When orthorhombic Gd₂O₅Zr(001) surface (#63) (top layer Gd, then O, from the bulk band edges) is calculated with DFT-r2SCAN, the valence band maximum below the vacuum level is 4.14 eV.
We ran r2SCAN+rVV10 on a self-trapped hole in BaTe (P63/mmc) (remark: no self-trapped carrier was found) and found that its polaron self-trapping energy is 0.00 eV.
When monoclinic CaGe₂O₅(110) surface (top layer O, then CaGeO, from the bulk band edges) is calculated with DFT-HSE06, the electron affinity (EA) is 4.02 eV.
When monoclinic CaF₆Mg₂(010) surface (#12) (top layer CaF6Mg2, then CaF6Mg2) is calculated with DFT-r2SCAN, the surface energy σ is 0.71 J m-2.
We ran DFT-HSE06 on tetragonal BaH₈Mg₂Os(102) surface (#131) (top layer half a layer of H, then Ba, from the bulk band edges) and found that its valence band maximum below the vacuum level is 5.07 eV.
When the (101) surface of CaCrO4 (I41/amd) (ending in Ca over 2 O) is calculated with DFT-r2SCAN, the displacement of surface calcium atoms away from the middle of the slab is -0.33 Å.
When rhombohedral In₃Se₃Te(0001) surface (#148) (top layer 3 Se, then 3 In) is calculated with r2SCAN+rVV10, the surface energy σ is 0.15 J m-2.
We ran DFT-r2SCAN on the (310) surface of NiAlCr4S8 (F-43m) (ending in NiCrS2 (out of NiAlCr2S4) over half a plane of Cr2S4, AlCrS2 (out of NiAlCr2S4) and Cr2S4, from the bulk band edges) and found that its electron affinity (EA) is 4.62 eV.
We ran r2SCAN with HSE06 band edges on Hg vacancy in AgHg2GaS4 (I-42m) (remark: further charges may be stable) and found that its unpaired electron count at charge +4 is 0.00, its unpaired electron count at charge +2 is 0.00, its unpaired electron count at charge -1 is 1 and its unpaired electron count at charge -2 is 0.00.
We ran DFT-r2SCAN on the (10-10) surface of Al4SiC4 (P63mc) (ending in Al3C2 over Al2Si2C4) and found that its surface energy σ is 1.85 J m-2.
We ran DFT-r2SCAN on orthorhombic O₃ScY(101) surface (#73) (top layer ScO₂, then O, from the bulk band edges) and found that its electron affinity (EA) is 0.69 eV.
When cubic Co₅NiS₈(111) surface (#216) (top layer Co, then Ni) is calculated with DFT-r2SCAN, the vacuum work function is 4.11 eV.
We ran r2SCAN+rVV10 on monoclinic Ba₆N₂P (#12) and found that its E_exf per unit area is 43.9 meV/Å^2, its E_exf per atom is 223 meV per atom, its density of states D(E_F) of the free-standing layer is 1.06 per eV per atom, its monolayer work function is 3.06 eV and its geometric thickness of one layer (without vdW radii) is 3.25 Å.
We ran r2SCAN+rVV10 on monoclinic GePdS₂Se(001) surface (#12) (top layer S, then Ge) and found that its displacement of surface sulfur atoms away from the middle of the slab is -0.03 Å.
When Fᵢ migration in cubic GeSi (#216) (ordered zinc-blende, charge state -1) is calculated with DFT-r2SCAN, the 3D migration barrier is 0.91 eV.
When the P_S defect in B1 CaS is calculated with DFT-HSE06, the ε(+3/+1) − E_v is 0.50 eV, the E_c − ε(+3/+1) is 2.92 eV, the ε(+1/0) − E_v is 0.53 eV, the E_c − ε(+1/0) is 2.89 eV, the ε(0/-1) − E_v is 1.41 eV and the E_c − ε(0/-1) is 2.00 eV.
When the v_Te defect in tetragonal Ga₂S₂Te (#109) is calculated with DFT-HSE06 (remark: further charges may be stable), the ε(+2/0) − E_v is 0.38 eV, the E_c − ε(+2/0) is 2.64 eV, the ε(0/-1) − E_v is 1.87 eV, the E_c − ε(0/-1) is 1.15 eV, the ε(-1/-2) − E_v is 2.12 eV and the E_c − ε(-1/-2) is 0.90 eV.
When interstitial O in LaBiO4 (C2/c) is calculated with r2SCAN with HSE06 band edges (remark: further charges may be stable), the unpaired electron count at charge 0 is 0.00 and the unpaired electron count at charge -1 is 1.
We ran r2SCAN with HSE06 band edges on the Pm_Zn defect in rhombohedral BCl₂KO₃Zn₂ (#155) (remark: further charges may be stable) and found that its non-4f unpaired-electron count for net charge +1 is 0.00 and its non-4f unpaired-electron count for net charge 0 is 1.
When Hᵢ migration in hexagonal S₂W (#194) (bulk 2H, charge state -1) is calculated with DFT-HSE06 (remark: r2SCAN's barrier changed by -0.10 eV from the smaller supercell to the larger, so it may not be converged in the cell's size), the E_m in the (0 0 1) plane is 0.50 eV.
When Cd vacancy in HgCd2O3 (R-3m) is calculated with r2SCAN with HSE06 band edges (remark: further charges may be stable), the ε(+2/-1) − E_v is 0.57 eV, the E_c − ε(+2/-1) is 0.75 eV, the ε(-1/-2) − E_v is 0.73 eV and the E_c − ε(-1/-2) is 0.58 eV.
We ran DFT-r2SCAN on orthorhombic Au₅O₂Rb₇(001) surface (#71) (top layer Au, then 2 Rb) and found that its displacement of surface gold atoms away from the middle of the slab is -0.22 Å.
We ran DFT-HSE06 on a B_C-Si_C pair in 4H-CSi (#186) and found that its pairing energy for E_F at the VBM (energy released on pairing) is 1.42 eV, its pairing energy for E_F at midgap (energy released on pairing) is 0.04 eV, its pairing energy for E_F at the CBM (energy released on pairing) is 0.04 eV and its pairing energy for neutral pair from neutral constituents (energy released on pairing) is 0.80 eV.
When the neutral v_Nb defect in A15 GeNb₃ (#223) (μ_Nb at the Nb-rich limit) is calculated with DFT-r2SCAN, the formation energy E_f is 1.77 eV.